{"formula": "Ce2Li2O2TeS", "sg": "Imma", "xc": "HSEsol", "calculated band gap [eV]": 2.16}